Calculated properties

Task: estimate the AMSET in r2SCAN with spin-orbit coupling result for trigonal Tl$_{2}$TeO$_{3}$ (thallium tellurite) (P3) (temperature: 300, carriers: holes, doping: 19).
Answer: mobility of holes at 300 K by AMSET 11 cm²/(V s), Seebeck coefficient with 10¹⁹ holes per cm³ at 300 K by AMSET 245 μV/K and peak power factor with holes at 300 K by AMSET 4.4 μW/(cm K²)

Q: What does AMSET in r2SCAN with spin-orbit coupling give for trigonal calcium indium phosphide CaIn$_{3}$P$_{3}$ (P3m1) (temperature: 300, carriers: holes, doping: 19)?
A: The mobility of holes at 300 K by AMSET is 295 cm²/(V s) and the Seebeck coefficient with 10¹⁹ holes per cm³ at 300 K by AMSET is 187 μV/K.